formula; symmetry; system; method; result
Cu2 O10 P2 U1; #12; -; HSE; "computed E_LUMO − E_HOMO 3.819 eV; maximum local spin moment 0.778 μB"
Ag2 Cd1 Se1 Si1 Te3; #8; (010) face, 13.1 Å film; TASK; E_vac − E_VBM 5.40 eV
intermetallic Ti8CoNi3; #12; -; HSE; computed E_gap 0.00 eV
intermetallic Co2CuAl2; #139; neutral Cu vacancy, 25-atom cell, from the pure elements; GGA-PBEsol; energy of formation 0.46 eV